DFT results

manganese gallium germanide Mn2GaGe in I4mm, tetragonal, (100)-oriented surface, 8.1 Å thick by PBEsol (remark: doubtful) => calculated Eg 0.00 eV
Heusler GaCu2Sc, Lu dopant on a Sc site, 1 out of 8 by HSE06 => energy of substitution 0.26 eV
magnesium ruthenium arsenide MgRuAs in Pnma, orthorhombic, neutral As monovacancy, 24-atom supercell by HSE06 => D(E) averaged from about 0.4 eV below to about 0.4 eV above EF 0.344 states/eV per atom
Na2SrCoO4 in I-4 by r2SCAN => net magnetic moment μ 0.38 μ_B/atom
Ti6Ta2Mo in P-3, (11-20) surface, 7.8 Å film by PBEsol => D(E) averaged from about 0.2 eV below to about 0.2 eV above EF 1.361 states/eV per atom
Ge5Sb3 in Pm-3m, cubic by LDA (VWN) (remark: doubtful) => D(E) averaged from about 0.4 eV below to about 0.4 eV above EF 0.505 states/eV per atom
LaIrAuGa2 in P4/nmm by r2SCAN => ΔEf -0.78 eV/atom
ScAg8Zn2 intermetallic in C2/m, monoclinic, (110)-oriented surface, 7.9 Å thick by PBEsol => E_surf 1.36 J/m2
TiHf2S2Se4 in C2/m, monoclinic by rVV10 (remark: doubtful: the gap is so narrow that the bands may be crossed or inverted) => calculated Eg (direct) 0.197 eV
RuNi2Cu2Al5 intermetallic in Amm2, orthorhombic by optB88-vdW => D(E) averaged from about 0.4 eV below to about 0.4 eV above EF 0.302 states/eV per atom
VMo intermetallic in Pm-3m, cubic by LDA => calculated Eg 0.00 eV
α-MoO3, Fe dopant on a Mo site, with 6.25% iron by r2SCAN+rVV10 (remark: doubtful: the cells may differ in a second way, such as a distortion that only some of them made, so their differences needn't come from the stated change) => M_tot per cell 4 Bohr magnetons, highest spin moment of any atom 3.184 Bohr magnetons
Bi3Cs3S3TeSe2 in Cm, monoclinic by r2SCAN => Debye temperature from elastic wave velocities 184.0 K
TiAuZn2 intermetallic in F-43m, cubic, (110)-oriented surface, 6.6 Å thick by r2SCAN+SOC => work function 4.48 eV
ZrHfCTe in P-3m1, trigonal, (11-20)-oriented surface, 8.7 Å thick by MACE-MPA-0 (machine-learned potential) => E_surf 1.45 J/m2
Co2Ni intermetallic in I4/mmm, tetragonal, (100)-oriented surface, 6.1 Å thick by PBEsol => calculated Eg 0.00 eV